{"compound": "InGaZnO4", "space_group": "P2/m", "system": "Hf on In's site next to Hf on In's site, Ga and Zn ordered in rows, charge +2, on the In site with 6 O at 2.17 to 2.23 Å, atom: O with 2 Ga at 1.86 to 2.05 Å and 2 Zn at 2.04 Å, 5.0 Å from the defect", "method": "HSE06 ΔSCF on r²SCAN geometries", "remark": "such values missed their lab check", "O 1s binding energy shift with respect to the corresponding site in the pristine bulk [eV]": 0.95, "O 1s core-level shift with respect to the site-averaged pristine bulk value [eV]": 1.01}